Calculated properties

HSE06+D3 run on W₇MnS₁₆ [P6̄m2] finished: formation energy per atom = -0.79 eV atom⁻¹
r2SCAN+rVV10 run on SnCuCo₂Ge [P6̄m2] finished: formation energy per atom = 0.11 eV atom⁻¹
r2SCAN+rVV10 run on Na2InBi2 [C2/m] finished: formation energy per atom = -0.32 eV atom⁻¹
r2SCAN meta-GGA run on ZnAu₁₁Ba [C2/m] finished: formation energy per atom = -0.26 eV atom⁻¹
r2SCANh run on CdCa₁₅Ge₁₆O₄₈ [Cm] finished: formation energy per atom = -2.42 eV atom⁻¹
r2SCAN+rVV10 run on Zr₈C₂O [C2/m] finished: formation energy per atom = -0.91 eV atom⁻¹
r2SCAN meta-GGA run on dizinc titanate [P4₃22] finished: formation energy per atom = -2.36 eV atom⁻¹; vs observed: formation enthalpy -1649.8 kJ/mol (tetragonal, 298 K)
r2SCAN meta-GGA run on NiMn₃ [P6₃/mmc] finished: formation energy per atom = -0.12 eV atom⁻¹